A surface Mo atom (bonded to H and 10 Mo, and to O of the adsorbate; 0.1 Å above the adsorbate-free surface's top heavy atom) beside reacted MeOH (split into CH3O (on Mo) and H (on Mo)) on adsorbate-free Mo(110) (θ = 0.89 nm⁻²) was studied in RPBE ΔSCF on r²SCAN+rVV10 geometries (remark: other products may be lower), where its Mo 3d5/2 binding energy (referenced to the Fermi level, calibrated to one measured line) equals 227.89 eV and its Mo 3d5/2 binding energy shift relative to the substrate peak equals 0.00 eV.